Computed values

Y3Lu3Al2N (Fmm2); DFT (PBEsol) (remark: without LO-TO splitting); top zone-centre optical mode 426 cm^-1